formula & space group & case & theory & first bright exciton energy (based on the HSE06 gap) [eV] \\
\hline
trigonal SnB$_{2}$O$_{3}$F$_{2}$ & No. 157 & gap: HSE06 & the Bethe-Salpeter equation (on r2SCAN's bands, from HSE06's gap) & 5.09 \\
tetragonal K$_{2}$CdGeO$_{4}$ & No. 82 & gap: HSE06 & the Bethe-Salpeter equation (on r2SCAN's bands, from HSE06's gap) & 3.43 \\
rhombohedral ZrNI & No. 166 & gap: HSE06 & the Bethe-Salpeter equation (on r2SCAN's bands, from HSE06's gap) & 2.67 \\
orthorhombic ThBrF$_{3}$ & No. 62 & gap: HSE06 & the Bethe-Salpeter equation (on r2SCAN's bands, from HSE06's gap) & 4.38 \\
orthorhombic TlCdCl$_{3}$ & No. 63 & gap: HSE06 & the Bethe-Salpeter equation (on r2SCAN's bands, from HSE06's gap) & 4.01 \\
triclinic Na$_{2}$SiTeO$_{6}$ & No. 2 & gap: HSE06 & the Bethe-Salpeter equation (on r2SCAN's bands, from HSE06's gap) & 3.90 \\
K2H2TeO5 & P-1 & gap: HSE06 & the Bethe-Salpeter equation (on r2SCAN's bands, from HSE06's gap) & 3.58 \\
orthorhombic CsSnBr$_{2}$Cl & No. 62 & gap: HSE06 & the Bethe-Salpeter equation (on r2SCAN's bands, from HSE06's gap) & 3.16 \\
Li4TeCl2 & Fddd & gap: HSE06 & the Bethe-Salpeter equation (on r2SCAN's bands, from HSE06's gap) & 4.07 \\
triclinic In(SeO$_{4}$)(OH) & No. 2 & gap: HSE06 & the Bethe-Salpeter equation (on r2SCAN's bands, from HSE06's gap) & 4.29 \\
tetragonal B$_{4}$CO$_{4}$ & No. 82 & gap: HSE06 & the Bethe-Salpeter equation (on r2SCAN's bands, from HSE06's gap) & 6.85 \\
orthorhombic Rb$_{2}$ZrO$_{3}$ & No. 63 & gap: HSE06 & the Bethe-Salpeter equation (on r2SCAN's bands, from HSE06's gap) & 4.21 \\
TlBO3 & R-3c & gap: HSE06 & the Bethe-Salpeter equation (on r2SCAN's bands, from HSE06's gap) & 2.85 \\